Calculated properties

1. NbPdGe (space group P63mc): PBEsol elastic stiffness constant C33 208.6 GPa, elastic stiffness constant C44 60.98 GPa, Drude plasma energy ħω_p averaged over directions 2.774 eV, in-plane Drude plasma frequency 2.503 eV, intraband plasma energy for polarisation parallel to the c axis 3.249 eV, ρ × λ (directional average) 17.70 10⁻¹⁶ Ω m²
2. BeMg3Te2S2 (space group Cm): v2-sregTM electron effective mass m* 0.52 m₀